First-principles data

DFT (PBEsol) predicts that Sn:HfO2, monoclinic P21/c, with Sn on 6.25% of cation sites and uncompensated V_O on 1.56% of O sites (zero stress, one Hf30Sn2O63 special quasirandom structure (SQS)) (remark: not checked against measurements) has a shortest edge of the pseudocubic cell of 5.088 Å, a middle edge of the pseudocubic cell of 5.181 Å and a longest edge of the pseudocubic cell of 5.276 Å.

r2SCAN+rVV10 gives the reaction B(CH3)3(g) → B(CH3)2* + CH3* (dissociative adsorption) at the two atoms of one dimer (bare Ge and bare Ge) on otherwise H-covered Ge(001)-2×1 (2.56 nm² cell) a B-Ge distance at the transition state (a bond that the reaction forms) of 2.36 Å, a C-Ge distance at the transition state (a bond that the reaction forms) of 2.19 Å, a B-C distance at the transition state (a bond that the reaction breaks) of 1.91 Å and a lower bound on the transition state's imaginary frequency of 243 cm-1.

ωB97M-V//ωB97X-D3(BJ) gives the formation of IrH3(CO)3 from IrH(CO)3 and H2 by gas-phase oxidative addition a Eckart tunneling factor at the highest transition state (100 °C) of 1, a Eckart tunneling factor at the highest transition state (200 °C) of 1, a Eckart tunneling factor at the highest transition state (300 °C) of 1 and a Eckart tunneling factor at the highest transition state (400 °C) of 1.

harmonic transition-state theory on rev-vdW-DF2 predicts that the reaction Co(Me-amd)2* + H* → Co(Me-amd)* + HMe-amd* on Al/Co-terminated CoAl(110) (HMe-amd: N,N'-dimethylacetamidine, Me-amd: N,N'-dimethylacetamidinate) (remark: this method missed its lab check on barriers; the saddle has no imaginary mode on a rigid slab; the program warned about an electronic state; the saddle is only one stage's, and another may be higher; DFT didn't follow the whole path) has a log10 of the forward rate constant in s⁻¹ (200 °C, per site at unit coverages) of -10.1, a log10 of the forward rate constant in s⁻¹ (300 °C, per site at unit coverages) of -6.2, a log10 of the forward rate constant in s⁻¹ (400 °C, per site at unit coverages) of -3.4 and a log10 of the backward rate constant in s⁻¹ (300 °C, per site at unit coverages) of -0.1.

transition-state theory on rev-vdW-DF2//r2SCAN+rVV10 predicts that aniline adsorbed on F-terminated amorphous SiO2 (4.1 F nm⁻²) (cell footprint 1.45 nm²) (remark: not checked against measurements; one patch of a glass that a learned potential made; the slab has a lower form) has a Arrhenius activation energy of molecular desorption (250 °C) of 0.48 eV, a log10 of the rate constant of molecular desorption in s⁻¹ (150 °C) of 11.3 and a log10 of the rate constant of molecular desorption in s⁻¹ (250 °C) of 12.4.

HSE06+D3(BJ)//r2SCAN+rVV10 gives a 2-atom Cu cluster on the bare m-HfO2(-111) surface (most stable configuration found, no reaction with the surface) (remark: the same calculation in r2SCAN+rVV10 missed its lab check) a binding energy per atom against isolated adatoms (positive if bound) of 0.79 eV, an energy to detach one atom as an isolated adatom of 1.58 eV and a binding energy per atom against free atoms (positive if bound) of 2.08 eV.

CCSD(T)//ωB97X-D3(BJ) predicts that the electron-induced dipolar dissociation of gaseous MgBr(OH) into MgBr⁺ and OH⁻ (remark: not checked against measurements) has a thermochemical threshold energy at 0 K of 10.53 eV.

RPBE//rev-vdW-DF2 predicts that the reaction CO2* → CO* + O* on Ru(10-11) (remark: not checked against measurements) has a reaction energy (each species adsorbed separately) of -1.40 eV.

transition-state theory on CCSD(T)//PBE0-D3(BJ) gives the gas-phase reaction AlCl2(OMe) → AlHCl2 + HCHO (remark: not checked against measurements; the saddle lies below the separated products) a log10 of the high-pressure rate constant in s⁻¹ (200 °C) of -7.8, a log10 of the high-pressure rate constant in s⁻¹ (300 °C) of -4.1 and a log10 of the high-pressure rate constant in s⁻¹ (400 °C) of -1.5.

r2SCAN+rVV10//rev-vdW-DF2 gives the reaction CH3NC(CH3)(O)NCH3* → Me-amd* + O* on Ir(111) (Me-amd: N,N'-dimethylacetamidinate) (remark: not checked against measurements) a reaction energy (each species adsorbed separately) of -0.99 eV.

harmonic transition-state theory on rev-vdW-DF2 gives Al(CH3CH(CH2)CH3)3Cl* → Al(CH3CH(CH2)CH3)3* + Cl* on the Al-terminated RuAl(100) surface (remark: this method missed its lab check on barriers) a log10 of the forward rate constant in s⁻¹ (200 °C) of 4.1, a log10 of the forward rate constant in s⁻¹ (300 °C) of 5.7, a log10 of the forward rate constant in s⁻¹ (400 °C) of 6.9 and a log10 of the backward rate constant in s⁻¹ (300 °C, per site at unit coverages) of 6.2.

r2SCAN + SOC + Boltzmann transport with a constant relaxation time predicts that vulcanite copper monotelluride (crystal structure from r²SCAN, cell edges a, b, c in order of increasing length) (remark: the same calculation in r2SCAN missed its lab check on Hall coefficients for a constant mean free path; without dispersion, so weakly bound layers or chains may lie too far apart; the lattice has imaginary phonons at 295 K in one or more functionals; so anisotropic that a polycrystal's value can lie far from the mean; numerically unsure, as it hardly conducts in one direction) has an ordinary weak-field Hall coefficient at 295 K (negative if electron-like) (field along a) of -0.586 ×10⁻¹⁰ m³/C, an ordinary weak-field Hall coefficient at 295 K (negative if electron-like) (field along b) of -2.93 ×10⁻¹⁰ m³/C, an ordinary weak-field Hall coefficient at 295 K (negative if electron-like) (field along c) of 0.927 ×10⁻¹⁰ m³/C and an ordinary weak-field Hall coefficient at 295 K (negative if electron-like) (averaged over directions) of -0.863 ×10⁻¹⁰ m³/C.

rev-vdW-DF2//r2SCAN+rVV10 gives the reaction Zr* + 4 F* + 2 H(Me2amd)(g) → ZrF2(Me2amd)2(g) + 2 HF(g) (Me2amd = N,N'-dimethylacetamidinate) at the added Zr atom (originally bonded to 6 F) on β-ZrF4(100) bearing one additional ZrF4 unit (simulation cell with a 1.54 nm² cross-section parallel to the surface) (remark: r2SCAN+rVV10 missed its lab check on which materials etch) an overall reaction energy per atom removed of 2.22 eV.

DFT (PBEsol) predicts that Ge migration by the vacancy mechanism in W (space group Im-3m) (path: the lowest for long-range travel, on W's site, paired with a vacancy of W) (remark: this method missed its lab check) has a lowest principal value of the saddle's elastic dipole less the ground state's orientation average (positive if it expands the crystal) of -5.7 eV, a middle principal value of the saddle's elastic dipole less the ground state's orientation average (positive if it expands the crystal) of 3.1 eV and a highest principal value of the saddle's elastic dipole less the ground state's orientation average (positive if it expands the crystal) of 3.3 eV.

harmonic transition-state theory on r2SCAN+rVV10//rev-vdW-DF2 predicts that CuF* → Cu* + F* on Cu(111) (remark: the same calculation in rev-vdW-DF2 missed its lab check on barriers) has a log10 of the forward rate constant in s⁻¹ (200 °C) of 11.1, a log10 of the forward rate constant in s⁻¹ (300 °C) of 11.4, a log10 of the forward rate constant in s⁻¹ (400 °C) of 11.6, a log10 of the backward rate constant in s⁻¹ (300 °C, per site at unit coverages) of 11.3 and a log10 of the reaction probability per collision from the gas (300 °C) of 0.0.

r2SCAN meta-GGA predicts that N on O's site in amorphous InGaZnO4 (at an O site originally bonded to Zn at 1.91 Å, In at 2.09 Å, In at 2.18 Å, In at 2.27 Å) (remark: a learned potential made the glass; not checked against measurements, and a related check on crystals missed; one site in one model) has a transition level above valence band (+1/-1) of 0.26 eV.